Computed values

Calculations on Ti3AgNiRh in Amm2, no. 38 with BEEF-vdW yield a cell volume per atom of 15.4 Å³ per atom.

With r2SCAN, we obtain for KLaZrSnO6 in I-4 (+2% biaxial strain in the (110) plane) (remark: doubtful) an electron effective mass of 0.75 m_e.

Calculations on Ga2NiMn in P4/mmm, no. 123 with MS2 yield an E_f of -0.32 eV atom⁻¹.

With SCAN, we obtain for AlTiO3 in Pnma, no. 62 (+4.5% biaxial strain parallel to (001)) a total magnetic moment per atom of 0.20 μB/atom.

Calculations on Ta5VCo10 in Immm with HSE06 yield a total magnetic moment per atom of 0.54 μB/atom.

Calculations on WTiS2Se2 in P-3m1, no. 164 ((0001) biaxial strain, ε∥ = +1%, ε⊥ = 0) with LDA yield a mean density of states in a window of roughly ±0.4 eV centred on EF of 0.307 states/eV per atom.

With HSE06+D3(BJ), we obtain for Hf3TiS2Se6 in C2/m a calculated band-gap energy of 0.81 eV.

Calculations on Au7Fe in Fm-3m, no. 225 with optB88-vdW yield a calculated band-gap energy of 0.00 eV.

Calculations on ZrB (zirconium monoboride) in Pnma, no. 62 with PET-MAD-S 1.6 (machine-learned potential) yield a Voigt–Reuss–Hill shear modulus of 127.9 GPa, an E_Hill of 296.3 GPa, a Poisson's ratio (Voigt–Reuss–Hill average) of 0.158, a longitudinal sound speed in the polycrystalline material of 7.111 km s⁻¹, a transverse elastic wave velocity in the polycrystal of 4.530 km s⁻¹ and a θD from the mean sound velocity of 621.2 K.

Calculations on Zn4Pt5Fe in P4/mmm, no. 123 with PBEsol+DMFT yield a maximum long-time d-shell magnetic moment in the paramagnetic phase of 2.709 μB and a maximum equal-time d-shell moment of 2.877 μB.

With HSE06, we obtain for lakargiite (calcium zirconium trioxide) a calculated band-gap energy of 5.59 eV.

With HSE06, we obtain for ordered Cd0.8Zn0.2Se0.6S0.2Te0.2 in C2, no. 5 (50% unlike-species pairs, C2 ordering) a mass density of 5.377 g/cm^3, a ⟨dNN⟩ of 2.581 Å, a lattice parameter a of 6.074 Å, a length of lattice vector b of 30.51 Å, a unit-cell edge length c of 6.075 Å and a ∠(a, c) of the conventional cell of 90.13 °.